Simulation summary

HSE06 run on beta-Sn (I41/amd) (remark: doubtful: it includes the strain energy of another functional's geometry) finished: energy difference ΔE relative to the diamond-type (A4) structure = 106.8 meV per atom